DFT results

Crystal, Symmetry, System, Theory, Remark, Result
rock-salt PbSe, Fm-3m, interstitial Ag, r2SCAN+rVV10, -, "Q_Bader(Ag), q = +1 0.22 e"
dysprosium oxide (Dy2O3), Ia-3, "substitutional Ag impurity at the Dy site, lattice site of multiplicity 8 and Wyckoff letter a, bonded to 6 O, bond lengths averaging 2.28 Å", r2SCAN, this charge state isn't settled, "Q_Bader(Ag), q = 0 1.13 e"